Calculated properties

In<sub>2</sub>Ti<sub>2</sub>O<sub>7</sub> (C2/m, #12) by r²SCANh => static dielectric constant 12.9
YVO4 (I41/amd) by DFT-r2SCAN => optical permittivity ε<sub>opt</sub> 3.96, wavenumber of the lowest optical phonon at the Γ point 92 cm⁻¹, top of the phonon spectrum at Γ with the LO–TO correction applied 967 cm⁻¹
Co7Ni2 (P-31m) by DFT-r2SCAN => bulk modulus B<sub>0</sub> 217 GPa
orthorhombic tantalum(V) nitride by Boltzmann equation in r²SCAN => fractional contribution of intermode tunnelling to κ<sub>ph</sub> at T = 300 K from the phonon Boltzmann equation in r2SCAN 3.00 %, κ<sub>L</sub>,max/κ<sub>L</sub>,min at 300 K (r2SCAN, BTE) 1.50, r2SCAN BTE phonon thermal conductivity κ<sub>ph</sub> in the direction of poorest heat conduction at 300 K 11.06 W/(m·K), mean phonon Γ/ω at 300 K (r2SCAN BTE) 1.89 %, lattice thermal conductivity (κ<sub>xx</sub> + κ<sub>yy</sub> + κ<sub>zz</sub>)/3 at 300 K in r2SCAN 13.8 W/(m·K)
Ti<sub>3</sub>Ag (P4/nmm, #129) by DFT-r2SCAN => current spin polarisation (positive for majority spin) 0.00 %, ω<sub>p</sub>,min over all directions 2.83 eV, free-carrier plasma frequency along the direction where it is highest 3.93 eV, ρ × λ 12.3 10⁻¹⁶ Ω m², ρλ figure of merit along the optimum axis 10.3 10⁻¹⁶ Ω m², resistivity scaling figure of merit ρ<sub>0</sub> × λ (worst axis) 20.3 10⁻¹⁶ Ω m²
Zr<sub>2</sub>CoNi (Fm-3m, #225) by DFT-r2SCAN => magnetic moment per atom 0.03 μ_B/atom
IrCu (R-3m, #166) by DFT-r2SCAN (remark: the magnetic order is undecided) => magnetic moment per atom 0.15 μ_B/atom
ThFe<sub>2</sub>Ge<sub>2</sub> (I4/mmm, #139) by DFT-r2SCAN => magnetic moment per atom 0.00 μ_B/atom